DFT results

According to PBEsol, Ir₃CdB₄ (space group P6₃/m, hexagonal) has a heat of formation of -0.01 eV per atom. According to r²SCAN+rVV10, Pb₄O₃I₂ (space group C222, orthorhombic) has a heat of formation of -1.09 eV per atom. At the r2SCAN level, Tl(CN)₂ (space group I4₁/a, tetragonal) shows a heat of formation of 0.57 eV per atom. According to r²SCAN+rVV10, antimonyl iodide (space group Pnma, orthorhombic) has a heat of formation of -0.95 eV per atom.